{"compound": "4H-carborundum", "system": "point defect Rh_i, 4H polytype, charge 0, spin 1/2, about C1 symmetry, nucleus: Rh with 4 C at 1.96 to 2.21 Å and 6 Si at 2.14 to 2.57 Å, part of the defect, 1.96 Å from the atom with the most spin", "method": "HSE06", "remark": "transition-metal guests' couplings missed their lab check; the orbital term is left out, and may be large", "¹⁰³Rh principal hyperfine coupling of smallest magnitude [MHz]": 5.86, "intermediate-magnitude principal value of the ¹⁰³Rh hyperfine tensor [MHz]": 20.3, "largest-magnitude principal value of the ¹⁰³Rh hyperfine tensor [MHz]": 42.6, "core-polarisation contribution to A_iso(Rh-103) [MHz]": 5.50}